| crystal | symmetry | method | result |
|---|---|---|---|
| GaCu2Sc | No. 123 | HSE12 | stiffness matrix element C13 84.75 GPa; stiffness matrix element C33 134.5 GPa; stiffness matrix element C44 16.49 GPa; Poisson's ratio from the Hill-averaged bulk and shear moduli 0.382; v_L (polycrystal) 4.380 km s⁻¹; transverse elastic wave velocity in the polycrystal 1.912 km s⁻¹ |
| ordered Mg0.5Zn0.5GeAs2 | No. 82 | HISS | CBM effective mass 0.10 mₑ |